Simulation summary

Formula  Case  Functional  Remark  Barrier to jump into a neighbouring Cu vacancy [eV]
Cu-site K in amorphous Cu50Ta50  averaged over sites  r2SCAN  not checked against measurements; a learned potential made the glass; only 1 site gave a value; sites were chosen for an easy hop of the host's atom  0.18
Cu-site Pt in amorphous Cu50Zr50  averaged over sites  r2SCAN  not checked against measurements; a learned potential made the glass; some hops end in hardly any well; sites were chosen for an easy hop of the host's atom  1.03